First-principles data

formula & case & method & Hirshfeld spin population on the NH3 ligand \\
\hline
gaseous HfCl3(NH3) & name: amminetrichlorohafnium & ωB97X-D3(BJ) & 0.05 \\